Calculated properties

- tetragonal CuS$_4$Zr$_2$ (space group I4$_1$/amd, no. 141), Cu-site Zn, 1/4 substitution: r²SCAN ΔE$_{sub}$ -0.15 eV
- monoclinic Hf$_4$Pd$_3$Rh (space group Pm, no. 6), Pd-site Co (site 2 of 3), 1/12 substitution: r²SCAN ΔE$_{sub}$ 0.84 eV
- tetragonal Cu$_2$GaMnSe$_4$ (space group I$\bar{4}$2m, no. 121), Ga-site Zn, 1/4 substitution: MACE-MPA-0 (machine-learned potential) ΔE$_{sub}$ 0.43 eV
- trigonal AsTi$_2$ (space group P31m, no. 157), Ti-site Nb (12-fold site), 1/18 substitution: HSE06 ΔE$_{sub}$ 0.80 eV